Computed values

Task: estimate the hybrid DFT (HSE06) result for TlCu₂InCl₆ (R-3) (P = 1 GPa).
Answer: volumetric change -5.330 %

Q: What does DFT (r2SCAN) give for Ni₂AuSn₂ (P3m1) (P = 6 GPa)?
A: The volumetric change is -4.059 %.

Q: What does DFT (r2SCAN) give for InAl₂N₃ (P-3m1) (P = 9 GPa)?
A: The volumetric change is -3.419 %.

Q: What does DFT (r2SCAN) give for NaBa₄CuC₂O₁₀ (I-42m) (P = 3 GPa)?
A: The volumetric change is -3.512 %.

Task: estimate the DFT (PBEsol) result for Ba₂Cu₂CoO₂S₂ (I4/mmm) (P = 12 GPa).
Answer: volumetric change -10.26 %

Task: estimate the DFT (r2SCAN) result for B₅N₂P₂As (I-4m2) (P = 5 GPa).
Answer: volumetric change -2.299 %

Q: What does DFT (r2SCAN) give for CdSiN₂ (I-42d) (P = 6 GPa)?
A: The volumetric change is -2.888 %.

Q: What does DFT (r2SCAN) give for Al₂BAs₃ (I-4m2) (P = 4 GPa)?
A: The volumetric change is -4.056 %.

Task: estimate the DFT (r2SCAN) result for RbPbSbCl₆ (P312) (P = 1.5 GPa).
Answer: volumetric change -9.847 %

Task: estimate the r2SCAN+D3(BJ) result for HfZrSnS₆ (R3) (P = 2 GPa).
Answer: volumetric change -5.391 %

Q: What does DFT (r2SCAN) give for K₄H₃F (I4/mmm) (P = 1.5 GPa)?
A: The volumetric change is -6.901 %.

Task: estimate the HSE06+D3 result for 1T-HfS₂ (P-3m1) (P = 2 GPa).
Answer: volumetric change -6.549 %

Task: estimate the DFT (r2SCAN) result for SnSi₅ (I-4m2) (P = 4.5 GPa).
Answer: volumetric change -4.685 %

Q: What does DFT (r2SCAN) give for GaAlNP (R3m) (P = 6 GPa)?
A: The volumetric change is -4.680 %.

Task: estimate the DFT (r2SCAN) result for InAl4N5 (R-3m) (at 12 GPa).
Answer: volumetric change -4.233 %

Q: What does DFT (r2SCAN) give for PbGe8Si3 (P3m1) (at 1 GPa)?
A: The volumetric change is -1.396 %.

Q: What does DFT (r2SCAN) give for ScTe (P6₃/mmc) (P = 3 GPa)?
A: The volumetric change is -3.972 %.

Task: estimate the DFT (r2SCAN) result for Sc₂In₂AlN₅ (R3m) (P = 2 GPa).
Answer: volumetric change -0.924 %

Q: What does DFT (r2SCAN) give for Mn₂N (P6₃/mmc) (P = 2 GPa)?
A: The volumetric change is -0.576 %.

Task: estimate the DFT (r2SCAN) result for HgZn3SeTe3 (R3m) (at 1 GPa).
Answer: volumetric change -1.927 %

Q: What does HSE06+D3 give for AsSeCl (P3m1) (P = 4 GPa)?
A: The volumetric change is -11.06 %.

Q: What does r2SCAN+D3(BJ) give for Pt5S3Se5Te2 (P3m1) (at 2 GPa)?
A: The volumetric change is -5.098 %.

Q: What does DFT (PBEsol) give for Ge3Si (P-4m2) (at 2 GPa)?
A: The volumetric change is -2.456 %.

Q: What does hybrid DFT (HSE06) give for Al₂B₃N₅ (I-4m2) (P = 10 GPa)?
A: The volumetric change is -3.041 %.